Simulation summary

* rhodium antimonide (Rh₂Sb) [P6₃/mmc]: LDA (VWN) density of states within about 0.2 eV of the Fermi energy 0.974 states/eV per atom
* ordered Ta₀.₅Nb₀.₅Au [P4/mmm], at the lattice parameters of TaNbPd₂: HSE12s density of states within about 0.2 eV of the Fermi energy 0.525 states/eV per atom
* BaZnGeSi₂ [I-4m2]: DFT (PBEsol) density of states within about 0.2 eV of the Fermi energy 0.350 states/eV per atom, direction-averaged Drude plasma frequency 4.658 eV, bare in-plane plasma frequency ω_p,ab 5.554 eV, c-axis Drude plasma frequency 1.838 eV, product of resistivity and electron mean free path, averaged over directions 17.02 10⁻¹⁶ Ω m², basal-plane ρλ 12.29 10⁻¹⁶ Ω m²
* TaH [Cccm]: SCAN density of states within about 0.2 eV of the Fermi energy 0.221 states/eV per atom, Fermi-surface average of v_F 6.896 10⁵ m/s
* hafnium tungsten titanium carbide (HfWTi₂C₄) [R3m]: HSE03 density of states within about 0.2 eV of the Fermi energy 0.177 states/eV per atom
* ordered Zr₂BSn₀.₅Ge₀.₅ [P-6m2], at the lattice parameters of Nb₄B₂SnGe: SCAN density of states within about 0.2 eV of the Fermi energy 0.391 states/eV per atom
* magnesium platinum silicide (Mg₂PtSi) [P6₃/mmc], at the lattice parameters of Mg₂PtAl: HSE06 hybrid DFT density of states within about 0.2 eV of the Fermi energy 0.173 states/eV per atom
* Pt2B [Pnnm]: AM05 density of states within about 0.2 eV of the Fermi energy 0.244 states/eV per atom
* YTiPt [P4/nmm], on the lattice of YScPt: DFT-LDA density of states within about 0.2 eV of the Fermi energy 1.048 states/eV per atom
* Ru-Cu-Zn-Sn compound RuCuZnSn [F-43m]: OFR2 density of states within about 0.2 eV of the Fermi energy 0.515 states/eV per atom, Fermi-surface average of v_F 5.937 10⁵ m/s
* Mg3Sc3Pt2 [P-62m]: r2SCAN+rVV10 (remark: doubtful) density of states within about 0.2 eV of the Fermi energy 0.672 states/eV per atom
* Rh2CdHg3 [Cmmm], +3% uniaxial strain along [010], other dimensions held: DFT (PBEsol) density of states within about 0.2 eV of the Fermi energy 0.387 states/eV per atom, E_strain 7.774 meV per atom, uniaxial stress σ (positive in tension) 4.570 GPa
* φ-AgIn₂, P = 0.5 GPa: vdW-DF-cx density of states within about 0.2 eV of the Fermi energy 0.393 states/eV per atom
* Ca2Ir3Si [R-3m]: r2SCAN meta-GGA density of states within about 0.2 eV of the Fermi energy 0.559 states/eV per atom, direction-averaged Drude plasma frequency 3.890 eV, bare in-plane plasma frequency ω_p,ab 3.580 eV, c-axis Drude plasma frequency 4.448 eV, product of resistivity and electron mean free path, averaged over directions 14.96 10⁻¹⁶ Ω m², basal-plane ρλ 16.34 10⁻¹⁶ Ω m²
* VS2 [P63mc]: r2SCAN+D3(BJ) (remark: not the ground state; doubtful) density of states within about 0.2 eV of the Fermi energy 0.728 states/eV per atom
* lead telluride (PbTe₂) [I4/mcm], sheared by +4.5% between the [110] and [001] axes: r2SCAN meta-GGA density of states within about 0.2 eV of the Fermi energy 0.058 states/eV per atom, E_strain 4.196 meV per atom, stress in shear 0.894 GPa
* Sc-Ni-Cu compound Sc₃NiCu₂ [Cmmm], (001) in-plane biaxial strain of +3%: HSE06 hybrid DFT density of states within about 0.2 eV of the Fermi energy 0.508 states/eV per atom, average in-plane stress (σ_xx + σ_yy)/2 (tensile > 0) 5.031 GPa
* AgNiTe2 [R-3m]: HSE06 hybrid DFT density of states within about 0.2 eV of the Fermi energy 0.484 states/eV per atom, Fermi-surface average of v_F 6.341 10⁵ m/s
* Ca2RuGa3 [R-3m]: DFT (PBEsol) density of states within about 0.2 eV of the Fermi energy 0.634 states/eV per atom, Voigt–Reuss–Hill shear modulus 52.40 GPa, aggregate Young's modulus Y (VRH) 130.2 GPa, elastic constant C11 140.1 GPa, elastic constant C12 45.45 GPa, elastic constant C13 55.64 GPa
* Na-Pd compound Na₂Pd₃ [Immm]: PBEsol+SOC density of states within about 0.2 eV of the Fermi energy 0.559 states/eV per atom
* Ti-Zn-Sn compound Ti₂Zn₂Sn [Cmmm]: HSE06 hybrid DFT density of states within about 0.2 eV of the Fermi energy 0.516 states/eV per atom, Voigt–Reuss–Hill shear modulus 63.94 GPa, aggregate Young's modulus Y (VRH) 161.6 GPa, Poisson's ratio ν_H in the Hill approximation 0.264, polycrystalline longitudinal sound velocity 5.373 km/s, S-wave velocity of the polycrystalline material 3.043 km/s
* Ca3IrAl3Si2 [P-62m]: OFR2 (remark: doubtful) density of states within about 0.2 eV of the Fermi energy 0.678 states/eV per atom
* L21 MnFe2Ga [Fm-3m]: LAK (remark: not the ground state) density of states within about 0.2 eV of the Fermi energy 1.111 states/eV per atom, Fermi-surface average of v_F 2.545 10⁵ m/s, spin polarization around the Fermi energy -70.07 %, highest spin moment of any atom 3.411 μB
* Au-Ag-In compound Au₄AgIn [C2/m], -0.8% [001] uniaxial strain: vdW-DF3-opt1 density of states within about 0.2 eV of the Fermi energy 0.307 states/eV per atom
* Sr-Mg-Pd compound SrMg₂Pd [R3m]: DFT (PBEsol) density of states within about 0.2 eV of the Fermi energy 0.578 states/eV per atom, Fermi-surface average of v_F 5.949 10⁵ m/s, Voigt–Reuss–Hill shear modulus 14.09 GPa, aggregate Young's modulus Y (VRH) 37.31 GPa, elastic constant C11 64.85 GPa, elastic constant C12 40.07 GPa
* nickel palladium carbide (Ni₃PdC) [Pm-3m]: AM05+SOC density of states within about 0.2 eV of the Fermi energy 1.218 states/eV per atom
* tungsten iridium germanide (WIrGe) [F-43m]: r2SCAN meta-GGA density of states within about 0.2 eV of the Fermi energy 0.751 states/eV per atom, Fermi-surface average of v_F 3.683 10⁵ m/s, direction-averaged Drude plasma frequency 4.702 eV, product of resistivity and electron mean free path, averaged over directions 9.746 10⁻¹⁶ Ω m²
* Ta-Nb-Mo compound TaNb₄Mo [Cmmm], -1% [100] uniaxial strain: r2SCAN meta-GGA density of states within about 0.2 eV of the Fermi energy 1.165 states/eV per atom, E_strain 0.979 meV per atom, uniaxial stress σ (positive in tension) -1.787 GPa
* YAu2Ga3 [P6/mmm]: HSE06 hybrid DFT density of states within about 0.2 eV of the Fermi energy 0.250 states/eV per atom
* Ta₄GaC₂P [P-6m2]: MS-B86bl density of states within about 0.2 eV of the Fermi energy 0.322 states/eV per atom
* niobium boride (Nb₃B₄) [Immm], (100) in-plane biaxial strain of -2.4%: HSE06 hybrid DFT density of states within about 0.2 eV of the Fermi energy 0.232 states/eV per atom, E_strain 25.72 meV per atom, average in-plane stress (σ_xx + σ_yy)/2 (tensile > 0) -17.39 GPa
* TiV2CN2 [I4mm]: TM density of states within about 0.2 eV of the Fermi energy 0.550 states/eV per atom